First-principles data

Task: estimate the BEEF-vdW on rev-vdW-DF2 geometries result for an ordered monolayer of the alcohol C12H26O (R-OH → RO* + H*, R = dodecyl, H* on a surface anion) on β-Ga2O3, clean (010) surface (1.46 molecules per nm², 1 per cell) (remark: this kind of calculation missed its lab check; such changes were mostly too negative; includes a rearrangement of the surface).
Answer: ΔΦ (vacuum level shift, no band bending) -0.10 eV

Q: What does DFT (r2SCAN) give for O interstitial near the interface between Al2O3 and As-terminated In0.5Ga0.5As(001) (0.4 Å into the In0.5Ga0.5As from interface 1, the upper As-terminated (001) face of In0.5Ga0.5As against Al2O3, bonded to 3 Al at charge 0, bonded to 3 Al at charge -2) (remark: one site in one model; one charge is only metastable; the glass itself may hold the carrier; the defect moves or rebonds away from this site; its depth differs with its charge; the same calculation in HSE06 missed its lab check)?
A: The ε(-1/-2) − E_VBM, In0.5Ga0.5As is 0.30 eV.

Q: What does DFT (PBEsol) give for P on the Si site at the tetragonal MoSi2(110)/Ti(0001) coincidence interface (one solute atom per 0.71 nm², matched at 4:9 surface cells, rotated by 0.1°, Ti strained by 2.8% and 2.5%) (remark: the same calculation in r2SCAN missed its lab check; an idealized interface, with no sites tried inside the Ti; a lower structure may exist; a lower, rearranged form isn't counted; the conductor would break within itself first)?
A: The solute-induced change in the work of separation per solute atom in the Rice-Wang model, solute on the MoSi2 side after fracture (negative = embrittling) is 0.44 eV.

Task: estimate the HISS result for a Zn_Y center in cubic yttria (on the Y site with 6 O neighbours at a mean 2.28 Å, net spin 1 μB at charge 0 and 0 μB at charge -1) (remark: the same atoms are lower as another defect; such values missed their lab check).
Answer: E_em for electron capture at q = 0 (vertical, if radiative) 3.39 eV and vertical excitation energy from the defect level to the CBM, initial charge state -1 6.05 eV

Task: estimate the PBEsol on rescaled r2SCAN geometries result for a free-standing (001) slab, 2.93 nm thick, of tantalum arsenide (I4_1md) (20 atomic layers, unlike faces with the top one Ta-terminated).
Answer: largest local magnetic moment on any atom 0.50 μ_B, min. on-site moment μ_min (negative if antiparallel to μ_max) 0.00 μ_B and summed site magnetic moments Σm_i per 20-atom cell 0.52 μ_B

Q: What does rev-vdW-DF2 give for an ordered monolayer of the amine C12H27N (R-NH2 → RNH2*, R = dodecyl) on clean Ti(0001) (remark: not checked against measurements; r2SCAN+rVV10's magnetism here may be an artefact; a small difference, which magnifies errors; at one density or more, without spin, though the layer may be magnetic)?
A: The ΔE_rxn per additional molecule for a coverage change from 3.85 to 4.49 nm⁻² (exothermic if negative) is -1.8 eV and the ΔE_rxn per additional molecule for a coverage change from 4.49 to 5.39 nm⁻² (exothermic if negative) is -1.1 eV.

Task: estimate the DFT (r2SCAN) result for an O atom (bonded to 1 In and 4 Zn; 3.30 Å from the defect) at an O vacancy with one H 2.2 Å away (charge -1; as H on metal; the missing O was bonded to 1 In and 3 Zn; the metals nearest to the vacant site are Zn at 1.6 Å, In at 1.9 Å, Zn at 2.1 Å, Zn at 2.2 Å and Zn at 3.2 Å) in amorphous indium zinc oxide with an atomic In:Zn ratio of 1:3 (remark: not checked against measurements; a learned potential made the glass; the structure isn't a minimum in HSE06; it may ionize in a larger cell; metals trap two of the electrons, and in HSE06 such forms are almost never as stable as charge +1; without the cell's charged background, about 0.2 eV higher per unit of positive charge; with the core hole its sign may differ).
Answer: O 1s BE shift (initial state only) vs. mean O BE of the defect-free film -0.03 eV and change in the atom's initial-state O 1s binding energy on introducing the defect 0.04 eV

Task: estimate the r2SCAN on r2SCAN+rVV10 geometries result for an S atom (bonded to 2 Si of the surface) of adsorbed atomic S on H/Si(111) (1 ML, one H on each top Si) (coverage 0.87 per nm²) (remark: at best metastable, as a reacted form is lower; a bond of the surface opens).
Answer: Bader charge on S in the ground state -1.31 e, Bader charge of S with the core hole (hole charge included) -0.81 e and extra electrons in the adsorbate's Bader volumes with the core hole relative to the ground state (overestimate of charge transfer) 0.50

Task: estimate the hybrid DFT (HSE06) result for the S-decorated V_O near the interface between the (100) face of orthorhombic Hf0.5Zr0.5O2 and amorphous SiO2 (0.3 Å into the orthorhombic Hf0.5Zr0.5O2 from interface 1) (remark: one site in one model; the passivant doesn't stay bonded at the defect; its depth differs with its charge).
Answer: spin-only total magnetic moment of the supercell, charge state +6 0.00 μ_B, nearest-neighbor distance of the S atom, to O, charge state +6 1.468 angstrom and IAO partial charge on S (charge state +6) 1.68 e

Q: What does DFT (r2SCAN) give for a Zn atom (neighbours O at 1.92, 1.98 and 2.03 Å; nearest metal Ga at 2.62 Å; 2.28 Å from the defect) at an O vacancy holding one H (charge 0; as H on metal; the missing O was bonded to 1 In, 1 Ga and 1 Zn; nearest metals Zn at 2.3 Å, Ga at 2.4 Å, In at 2.6 Å, Ga at 2.9 Å and Zn at 3.1 Å) in amorphous phase of In-Ga-Zn-O with 1:4:1 cation stoichiometry (remark: not checked against measurements; a learned potential made the glass; the isotropic part lacks core polarization; this form is never the stable one in HSE06)?
A: The A_iso(⁶⁷Zn) is 204 MHz, the smallest-magnitude principal value of the ⁶⁷Zn hyperfine tensor is 194 MHz, the ⁶⁷Zn hyperfine coupling A_yy (intermediate-magnitude principal value) is 197 MHz and the principal ⁶⁷Zn HFCC (largest in magnitude) is 223 MHz.

Q: What does rev-vdW-DF2 with HSE06 band edges give for an Ir_Pb center in tetragonal PTO (P4mm) (with the pure elements as reservoirs) (remark: not checked against measurements)?
A: The formation energy with the Fermi level at midgap is 3.44 eV and the stable charge state q at midgap E_F is -1 e.

Task: estimate the RPBE on r2SCAN geometries result for interstitial Mo in V2N (P-31m) (remark: not checked against measurements).
Answer: Mo defect formation energy (reference: elemental bulk Mo) 6.12 eV

Task: estimate the r2SCAN+rVV10 result for ZB AlN containing 4.17% beryllium and 4.17% tin (cation basis) (stress-free, one quasi-random Al44Be2Sn2N48 cell).
Answer: effective coordination number of Al 4.0, average bond distance of Al to its bonded neighbors 1.890 angstrom, effective coordination number of Sn 4.0, average bond distance of Sn to its bonded neighbors 2.039 angstrom, effective coordination number of Be 3.9 and average bond distance of Be to its bonded neighbors 1.833 angstrom

Q: What does DFT (r2SCAN) give for the H_i-C_As associate in zinc blende aluminum arsenide (F-43m) (charge 0, C3v symmetry, local vibrational mode: the 4th highest of 9)?
A: The harmonic wavenumber is 488 cm-1, the harmonic LVM frequency ω after D-for-H substitution at the defect is 479 cm-1 and the harmonic vibrational wavenumber after ¹²C → ¹³C isotopic substitution of the defect's C is 478 cm-1.

Q: What does LAK on r2SCAN geometries give for an In atom (bonded to 6 O; 3.78 Å from the defect) at an O vacancy holding one H (charge -1; as H on metal; the missing O was bonded to 1 In, 1 Ga and 1 Zn; nearest metals In at 1.7 Å, Ga at 1.8 Å, Ga at 2.7 Å, Ga at 3.1 Å and In at 3.7 Å) in amorphous In-Ga-Zn oxide (In:Ga:Zn = 3:2:1) (remark: such values missed their lab check, which had only other elements; a learned potential made the glass; metals trap two of the electrons, and in HSE06 such forms are almost never as stable as charge +1; includes a lasting rearrangement of the glass)?
A: The ¹¹⁵In quadrupole coupling C_Q (eQV_zz/h) is -183 MHz.

Q: What does DD-r2SCAN give for the O_i-Zr_Si associate in α-quartz silicon dioxide (in its lowest form at each charge) (remark: the supercell may bias an open shell's anisotropy; not checked against measurements)?
A: The slope of defect formation energy vs. (001) biaxial tensile strain, charge state -1, Fermi level at VBM is -136 meV/%, the strain sensitivity of the defect formation energy under [100] uniaxial tensile stress, signed minimum over orientations (q = -1, Fermi level at VBM) is -106 meV/% and the upper limit over orientations of the formation energy vs. tensile strain slope, uniaxial stress along [100], charge -1, Fermi energy at the valence band edge is -4 meV/%.

Task: estimate the DFT (r2SCAN) result for Ti in place of an interfacial Al atom in the NiAl(110)/Ru(0001) coincidence cell (most stable site, one solute atom per 0.93 nm², matched at 8:15 surface cells, rotated by 30°, Ru strained by -0.2% and -2.2%) (remark: an idealized interface, with no sites tried inside the Ru).
Answer: nearest Ru neighbour distance from the Ti solute 2.32 angstrom, nearest Ni neighbour distance from the Ti solute 2.49 angstrom, nearest Al neighbour distance from the Ti solute 2.80 angstrom, Bader charge of the titanium solute 1.40 e and V_Vor(Ti solute) 12.9 Å³

Q: What does DFT (r2SCAN) give for H interstitial in amorphous In-Hf-Zn-O (In:Hf:Zn = 3:1:2) (mean over sites) (remark: a learned potential made the glass; not checked against measurements; some of its traps are shallow in r2SCAN, and may ionise in a larger cell)?
A: The energy of a hydroxyl with two nearby trapped electrons relative to the hydride in charge state -1 is -0.24 eV.

Task: estimate the DD-PBE0 on HSE06 geometries result for the W_Hf-Ga_Hf associate in ordered Hf0.5Zr0.5O2 (Pc) (polar orthorhombic phase, Hf and Zr in alternate (001) planes, charge -1, spin 1, about C1 symmetry, nucleus: Hf with 7 O at 2.04 to 2.26 Å, 3.53 Å from the atom with the most spin).
Answer: N↑ − N↓ in the atom's Voronoi cell 0.003 electrons

Task: estimate the r2SCAN with half a core hole result for an O atom (of a hydroxyl; neighbours Ga at 1.84 Å (which has 4 O), Ga at 1.92 Å (5 O); H at 0.993 Å; 0.99 Å from the defect) at interstitial H (charge +1; as a hydroxyl; nearest metals Ga at 2.3 Å, Ga at 2.4 Å, Ga at 2.6 Å, Ga at 3.3 Å and Ga at 3.3 Å) in amorphous Ga-Zn oxide (Ga:Zn = 2:1) (1 eV broadening, energy scale calibrated to ZnO's measured peak) (remark: not checked against measurements; a learned potential made the glass).
Answer: cross-section at the top of the only O K-edge NEXAFS peak 1.56 Mb

Q: What does r2SCAN+rVV10 give for the reaction SiH3* → SiH2* + H* (further dissociation; following SiH3(NiPr2) → SiH3* + NiPr2*; the grafted Si is bonded to one O of the surface) on clean m-HfO2(-111) (1.31 nm² cell)?
A: The change in the supercell dipole normal to the surface (positive outward), products adsorbed vs. before the step is -0.01 e Å.

Q: What does B3LYP-D4/C-PCM give for the aqueous oxidation of the Si-H bond of SiH2(OH)-H by HO2⁻ (3 further explicit waters, etchant at 1 mol/L, multistep oxidation) (remark: this method missed its lab check)?
A: The Gibbs energy change at 25 °C on going from the structure at the foot of the ωB97M-V barrier to the one at its top is 60.7 kJ mol⁻¹.

Task: estimate the PBE0-D3(BJ)/SMD//B3LYP-D4 result for the aqueous cleavage of the Si-Si bond of Si(OH)3-Si(OH)3 (a cluster model of silicon) by HF2⁻ (3 further explicit waters, etchant at 1 mol/L, associative path) (remark: this method missed its lab check; the change with temperature is unreliable).
Answer: log10 of the per-bond transition state theory rate in s⁻¹ at 80 °C in 1 M etchant 0.1

Q: What does HSE06 on r2SCAN geometries give for a Zn atom (bonded to 4 O; 3.92 Å from the defect) at an O vacancy (charge +2; the missing O was bonded to 4 Zn; nearest metals Zn at 1.9 Å, Zn at 2.0 Å, Zn at 2.3 Å, Zn at 2.4 Å and Ga at 2.9 Å) in amorphous gallium zinc oxide with an atomic Ga:Zn ratio of 1:5 (remark: such values missed their lab check; a learned potential made the glass; the sign means little, as η is near 1)?
A: The zinc-67 quadrupolar coupling C_Q is -14.0 MHz.

Q: What does r2SCAN ΔSCF on r2SCAN+rVV10 geometries give for a surface Zn atom (bonded to 4 O; 1.4 Å below the adsorbate-free surface's top heavy atom) beside the adsorbed product of the step O-ZnEt* + OH → O-Zn(OH)* + Et (earlier: ZnEt2 binds at O-H and loses Et as C2H6) on hydroxylated (0001) surface of wurtzite ZnO with 5.6 bridging OH groups per nm² (coverage 0.92 per nm²) (remark: its lab check passed, but had no case like this; the slab has an unscreened polarization field; the slab's own field lowers the top's lines by roughly 0.2 eV against the substrate's; the product may have lower forms)?
A: The binding energy offset of the zinc 2p3/2 photoemission peak from the substrate's own peak is 0.68 eV and the Zn 2p3/2 CLS in the initial-state approximation, relative to the substrate peak is 0.52 eV.

Q: What does DFT (r2SCAN) give for an extra Co atom in amorphous Y2O3 (charge -1, Fermi level at mid-gap, mean over cells' lowest sites) (remark: not checked against measurements; a learned potential made the glass; charge or spin leaves the guest in some cells; the glass settled further in some cells)?
A: The formation energy in the Co-rich limit (bulk Co reference) is 3.27 eV and the formation energy with μ_Co set to the energy of an isolated Co atom is -1.36 eV.

Q: What does DFT (r2SCAN) give for hafnium monocarbide (Fm-3m) (in tension along [100], other stresses relaxed)?
A: The separation of the hafnium–carbon neighbours most extended by the load at 0% applied tensile strain is 2.320 angstrom, the separation of the hafnium–carbon neighbours most extended by the load at 1% applied tensile strain is 2.344 angstrom, the separation of the hafnium–carbon neighbours most extended by the load at 2.5% applied tensile strain is 2.378 angstrom, the separation of the hafnium–carbon neighbours most extended by the load at 5% applied tensile strain is 2.436 angstrom and the separation of the hafnium–carbon neighbours most extended by the load at 7.5% applied tensile strain is 2.494 angstrom.

Q: What does PBEsol on HSE06 geometries give for the B_Ga-As_N associate in wurtzite gallium(III) nitride (charge +1, spin 1/2, about Cs symmetry, nucleus: As with 1 B at 2.22 Å and 3 Ga at 2.30 to 2.31 Å, part of the defect and with the most spin)?
A: The ⁷⁵As nuclear quadrupole coupling constant is 189 MHz and the N↑ − N↓ in the atom's Voronoi cell is 0.293 electrons.

Task: estimate the r2SCAN on r2SCAN+rVV10 geometries result for the adsorbed product of the step H2O → OH* + H* (H2O dissociates at a bond to H) on clean Al(111) (coverage 0.91 per nm²) (remark: the product may have lower forms).
Answer: WF after adsorption 4.08 eV

Task: estimate the DFT (r2SCAN) result for Au migration by the interstitial mechanism in ZrSiO4 (I41/amd) (path: the lowest for long-range travel along one line, charge -1) (remark: a rival form or path lies close; not checked against measurements).
Answer: migration barrier at a hydrostatic volumetric strain of -1.5% 0.336 eV, migration barrier at a hydrostatic volumetric strain of +1.5% 0.260 eV, E_m at -2% biaxial (001) in-plane strain 0.439 eV, E_m at +2% biaxial (001) in-plane strain 0.087 eV, diffusion barrier for the most favourable orientation under uniaxial [100] loading, strain -1% 0.330 eV and diffusion barrier for the most favourable orientation under uniaxial [100] loading, strain +1% 0.230 eV

Task: estimate the DFT (r2SCAN) result for Al diffusion along the Σ3 (110) twist grain boundary in bcc Mo (remark: this method missed its lab check).
Answer: migration energy of the Al–vacancy pair on Mo sites along [1-12] 1.38 eV and migration energy of the Al–vacancy pair on Mo sites along [1-1-1] 1.13 eV

Task: estimate the TASK on r2SCAN geometries result for Si3Ge in the P-4m2 structure with 4.17% Tl occupancy of the Si sublattice (1.5×10²¹ cm⁻³) (ordered alloy, periodic array of neutral dopants, site beside 2 Si and 2 Ge, at the undoped r2SCAN lattice, site symmetry mm2, no spin-orbit coupling) (remark: not checked against measurements; another form is close in energy, and other methods may prefer it).
Answer: cell volume times rms matrix element of the dopant potential between valence states separated by 0.81 Å⁻¹ and lying 0.34 eV from the band edge 200 eV Å³